[r²SCAN] cubic magnesium oxide (MgO) (space group Fm-3m), Ni_{Mg} center, in its lowest form at each charge (remark: not checked against measurements): (+/0) defect level above the top of the valence band = 0.72 eV, linear pressure coefficient of ε(+1/0) − E_VBM = 6 meV/GPa, d[E_C − ε(+1/0)]/dP = 55 meV/GPa
[BEEF-vdW on rev-vdW-DF2 geometries] bare tetragonal SrTiO3(001), TiO2-ended, ordered monolayer of the amine C6H7N (R-NH2 → RNH2*, R = phenyl), 2.2 molecules per nm², 2 per cell (remark: not checked against measurements): ΔE_rxn per molecule (vs uncoated surface + gas, negative if favourable) = -1.01 eV
[r²SCAN] amorphous oxide of In and Zn in the atomic ratio 2:1, O atom (bonded to 4 In; 3.23 Å from the defect) at interstitial H (charge -1; as a hydroxyl; nearest metals Zn at 2.4 Å, In at 2.6 Å, In at 2.7 Å, Zn at 2.8 Å and In at 2.9 Å) (remark: not checked against measurements; a learned potential made the glass; it may ionize in a larger cell; metals trap two of the electrons, and in HSE06 such forms are almost never as stable as charge +1; includes a lasting rearrangement of the glass; without the cell's charged background, about 0.2 eV higher per unit of positive charge; with the core hole its sign may differ): O 1s BE shift (initial state only) vs. mean O BE of the defect-free film = 0.34 eV, initial-state O 1s core-level binding energy shift relative to the same atom in the defect-free structure = 0.23 eV
[r²SCAN] amorphous phase of In-Ga-Zn-O with 2:3:1 cation stoichiometry, O atom (bonded to 2 Ga; to 1 In and 2 Ga without the defect; 2.96 Å from the defect) at interstitial H (charge -1; as a hydroxyl; nearest metals Ga at 2.5 Å, In at 2.7 Å, Ga at 2.9 Å, In at 2.9 Å and Ga at 3.1 Å) (remark: not checked against measurements; a learned potential made the glass; metals trap two of the electrons, and in HSE06 such forms are almost never as stable as charge +1; without the cell's charged background, about 0.2 eV higher per unit of positive charge; with the core hole its sign may differ): O 1s BE shift (initial state only) vs. mean O BE of the defect-free film = -0.61 eV, initial-state O 1s core-level binding energy shift relative to the same atom in the defect-free structure = -0.12 eV
[ωB97M-V//ωB97X-D3(BJ)] the gas-phase protolysis MoCp2Cl2 + N2H4 → Mo(NH2NH)CpCl2 + CpH: Eckart tunneling correction factor at 100 °C for the highest transition state on the triplet path = 4, Eckart tunneling correction factor at 200 °C for the highest transition state on the triplet path = 2.2, Eckart tunneling correction factor at 300 °C for the highest transition state on the triplet path = 1.7, Eckart tunneling correction factor at 400 °C for the highest transition state on the triplet path = 1.5
[PBEsol on r2SCAN geometries] TaN (space group P-6m2), interstitial Au (remark: not checked against measurements; it pushes an atom of N off its site): heat of solution of Au from bulk gold = 13.77 eV
[r2SCAN on HSE06 geometries] c-BN, Co_{B} center, charge 0, spin 1, about Cs symmetry, nucleus: B with 4 N at 1.53 to 1.58 Å, 2.6 Å from the atom with the most spin, mean of 2 alike (remark: in a test radical the isotropic part was over 25% off the all-electron value): isotropic component of the boron-11 hyperfine interaction = 1.25 MHz, ¹¹B anisotropic hyperfine constant b (A∥ = a + 2b) = 1.24 MHz
[PBEsol on r2SCAN geometries] RuTi (space group Pm-3m), Rh on Ti's site (remark: not checked against measurements): solution energy of Rh relative to bulk Rh and bulk Ti = 2.50 eV